{"compound": "Ni solute at the Σ13 (510)/[001] symmetrical tilt grain boundary of bcc Mo", "system": "1 solute atom per 0.76 nm²", "method": "RPBE", "remark": "only its sign in r2SCAN was checked against measurements", "Rice-Wang embrittlement energy per solute atom, signed negative for embrittlers and positive for cohesion enhancers, solute not redistributed after cleavage [eV]": 0.03}